Calculated properties

Task: estimate the r²SCAN result for interstitial O in Sr3SiO5 (space group P4/ncc).
Answer: binding energy of one added O atom -0.40 eV, volume that one added O atom takes up 16.1 Å³ and change of the cell's net moment with one O atom added 0.00 μB